Computed values

At the PBEsol level, cubic Eu3Al2Si3O12 (space group Ia-3d, No. 230) shows an energy to lift an f electron into the empty bands, in the Hubbard-I limit of 1.7 eV.

At the PBEsol level, rhombohedral CeYSb2 (space group R-3m, No. 166) shows an energy to lift an f electron into the empty bands, in the Hubbard-I limit of 2.4 eV.